InGaZnO₄ (amorphous, quench rate = 3 K/ps), O atom (bonded to 1 In, 1 Ga and 1 Zn at 1.88 to 2.20 Å), defect-free quenched configuration #2 | HSE06 on r2SCAN geometries (remark: such values missed their lab check; a learned potential made the glass) | C_Q (e²qQ/h) of ¹⁷O 4.20 MHz
amorphous In-Zn oxide (In:Zn = 1:2), O atom (bonded to 2 In and 2 Zn; 3.49 Å from the defect) at interstitial H (charge -1; as H on metal; nearest metals Zn at 1.6 Å, Zn at 1.8 Å, Zn at 2.3 Å, Zn at 3.1 Å and In at 3.3 Å) | r2SCAN (remark: such values missed their lab check; a learned potential made the glass; usually not the lowest form at this charge; includes a lasting rearrangement of the glass) | C_Q (e²qQ/h) of ¹⁷O -2.48 MHz | asymmetry parameter of the nuclear quadrupole interaction 0.46